With DFT (r2SCAN), we obtain for the chlorine interstitial in ZrSi$_{2}$ (Cmcm) (competing low-energy geometry, Cl_Si plus the kicked-out Si in an off-lattice position, Cl coordination: 2 Zr + 7 Si, d(Cl–nearest ideal Si site) = 0.58 Å) a net Bader charge of chlorine of -0.80 e and a Bader atomic volume of chlorine of 17.6 Å^3. With DFT (r2SCAN), we obtain for Cl trapped at a vacancy of Nb in NbAl3 (I4/mmm) (Cl next to 8 Al) a net Bader charge of chlorine of -1.31 e and a Bader atomic volume of chlorine of 20.5 Å^3. Calculations on a Cl atom (in Cl3Si; bonded to Si; Cl-Si 2.06 Å; one of 2 alike) of the adsorbed product of the step Si2Cl6 → SiCl3* + SiCl3* (SiCl3 = trichlorosilyl) on pristine InP(110) (at a coverage of 0.68/nm²) with r2SCAN on r2SCAN+rVV10 geometries (remark: the product may have lower forms) yield a Bader charge on Cl in the ground state of -0.74 e, a Bader atomic charge q(Cl) in the core-hole final state, hole charge counted of 0.00 e, a change in adsorbate Bader electron population from the ground state to the core-hole state (overestimates electron transfer) of 0.30 and a max–min spread in initial-state Cl 2p3/2 chemical shifts among like atoms of 0.08 eV. With r2SCAN on r2SCAN+rVV10 geometries, we obtain for a Cl atom (bonded to Zr, and to 2 Hf of the surface) of intact adsorbed ZrCl4 on clean monoclinic HfO$_{2}$(001) slab (at a coverage of 0.95/nm²) (remark: the surface is metastable, as it has a lower form; partly dissociated, with a bond stretched by over 18%; a bond of the surface opens) a Bader charge on Cl in the ground state of -0.70 e, a Bader atomic charge q(Cl) in the core-hole final state, hole charge counted of 0.00 e and a change in adsorbate Bader electron population from the ground state to the core-hole state (overestimates electron transfer) of 0.20. With r2SCAN on r2SCAN+rVV10 geometries, we obtain for a Cl atom (bonded to Hf; one of 4 alike) of intact adsorbed HfCl4 on amorphous Si$_{2}$N$_{2}$O surface bearing 1.7 NH$_{2}$, 3.4 OH and 3.4 NH nm⁻² (at a coverage of 0.85/nm²) (remark: one small patch, and a learned potential made the glass; the surface is metastable, as it has a lower form) a Bader charge on Cl in the ground state of -0.60 e, a Bader atomic charge q(Cl) in the core-hole final state, hole charge counted of 0.10 e, a change in adsorbate Bader electron population from the ground state to the core-hole state (overestimates electron transfer) of 0.13 and a max–min spread in initial-state Cl 2p3/2 chemical shifts among like atoms of 0.26 eV. With r2SCAN on r2SCAN+rVV10 geometries, we obtain for a Cl atom (in C2H3Cl2HfO2; bonded to Hf; one of 2 alike) of the adsorbed product of the step O-HfCl3* + AcOH → O-HfCl2(OAc)* + HCl (earlier: HfCl4 binds at O-H and loses Cl as HCl) on α-cristobalite SiO2(101) with 4.9 single silanols per nm² (coverage 0.61 per nm²) (remark: the product may have lower forms) a Bader charge on Cl in the ground state of -0.60 e, a Bader atomic charge q(Cl) in the core-hole final state, hole charge counted of 0.12 e, a change in adsorbate Bader electron population from the ground state to the core-hole state (overestimates electron transfer) of 0.14 and a max–min spread in initial-state Cl 2p3/2 chemical shifts among like atoms of 0.22 eV. With r2SCAN on r2SCAN+rVV10 geometries, we obtain for a Cl atom (in Cl2Si; bonded to Si, and to Rh of the surface) of reacted SiHCl3 (split into Cl2Si (on Rh), H (on Rh) and Cl (on Rh)) on uncovered (111) face of rhodium (at a coverage of 1.01/nm²) (remark: other products may be lower) a Bader charge on Cl in the ground state of -0.65 e, a Bader atomic charge q(Cl) in the core-hole final state, hole charge counted of -0.08 e and a change in adsorbate Bader electron population from the ground state to the core-hole state (overestimates electron transfer) of 0.76. Calculations on a Cl atom (in Cl3Si; bonded to Si, and to Zn of the surface) of the adsorbed product of the step SiCl3* → SiCl2* + Cl* (earlier: Si2Cl6 dissociates at its bond to SiCl3; SiCl3 = trichlorosilyl) on ZnO(10-10) (wurtzite, clean surface) (at a coverage of 0.75/nm²) with r2SCAN on r2SCAN+rVV10 geometries (remark: the product may have lower forms) yield a Bader charge on Cl in the ground state of -0.69 e, a Bader atomic charge q(Cl) in the core-hole final state, hole charge counted of -0.01 e and a change in adsorbate Bader electron population from the ground state to the core-hole state (overestimates electron transfer) of 0.27.